According to rev-vdW-DF2, VSi3C4 in P3m1 has an average DOS within approximately ±0.2 eV of the Fermi level of 0.289 states/eV per atom, a spin polarization near the Fermi level of -24.09 % and a largest atomic spin magnetic moment of 0.410 Bohr magnetons.
At the DFT (PBE) level, calcite-type ScBO3 shows a formation energy from the elements of -3.02 eV atom⁻¹.